Al(CH3)3 adsorbed on Ru(0001) with an Al precoverage of 13.8 nm⁻² (supercell area of 1.02 nm²) was studied in rev-vdW-DF2 (remark: this method missed its lab check on clean surfaces; an adsorbed state may be short-lived; it binds differently on the clean surface), where its weakening of adsorption relative to the clean surface (positive if weaker) equals 1.30 eV. PF3 adsorbed on Mo(110) precovered with 4.6 N per nm² (1.75 nm² cell) was studied in optB88-vdW//rev-vdW-DF2 (remark: the same calculation in rev-vdW-DF2 missed its lab check on clean surfaces; the search may have missed a lower arrangement of the layer; the clean surface's cell may differ in width), where its weakening of adsorption relative to the clean surface (positive if weaker) equals -0.06 eV. Rh(acac)2 on Rh(111) with 23.5 preadsorbed B atoms per nm² (1.57 nm² cell, acac: acetylacetonate) was studied in r2SCAN+rVV10//rev-vdW-DF2 (remark: the same calculation in rev-vdW-DF2 missed its lab check on clean surfaces; the surface itself rearranges; the layer rearranges into a higher form than its reference, and a lower one may exist; the layer has a lower arrangement that the search missed; the search may have missed a lower arrangement of the layer; the slab's lower magnetic state isn't used; it binds differently on the clean surface), where its weakening of adsorption relative to the clean surface (positive if weaker) equals -0.88 eV.